Simulation summary

[rev-vdW-DF2] ZrTaSe4 in P-3m1: density of states within about 0.2 eV of the Fermi level = 0.448 states/eV per atom